Calculated properties

When orthorhombic Mg2SeTe (Pmn21) is calculated with PBEsol (remark: without LO-TO splitting), the highest-frequency Γ mode without LO–TO splitting is 293 cm⁻¹.

We ran PBE on tetragonal SnSb (P4/mmm) (uniaxially strained by -0.75% along [110]) (remark: without LO-TO splitting) and found that its highest-frequency Γ mode without LO–TO splitting is 104 cm⁻¹.

We ran PBEsol on trigonal GaAlN2 (P3m1) (uniaxially strained by -1% along [11-20]) (remark: without LO-TO splitting) and found that its highest-frequency Γ mode without LO–TO splitting is 703 cm⁻¹.

We ran MACE-MPA-0+D3(BJ) (machine-learned potential) on monoclinic HfZrTi2Se8 (Pm) (remark: without LO-TO splitting) and found that its highest-frequency Γ mode without LO–TO splitting is 235 cm⁻¹.

When rhombohedral Hg2SeTe (R3m) (with the lattice vectors of Cd2SeTe) is calculated with r2SCAN (remark: without LO-TO splitting), the highest-frequency Γ mode without LO–TO splitting is 163 cm⁻¹.

When orthorhombic TaNb3N4 (Pmm2) (under biaxial strain of +4.5% in the (001) plane) is calculated with PET-OMat-S (machine-learned potential) (remark: without LO-TO splitting), the highest-frequency Γ mode without LO–TO splitting is 578 cm⁻¹.

We ran MACE-MPA-0 (machine-learned potential) on cubic CaGa6 (Pm-3m) (remark: without LO-TO splitting) and found that its highest-frequency Γ mode without LO–TO splitting is 361 cm⁻¹.

We ran SevenNet-l3i5 (machine-learned potential) on hexagonal Hg2Ga (P-62m) (remark: without LO-TO splitting) and found that its highest-frequency Γ mode without LO–TO splitting is 75 cm⁻¹.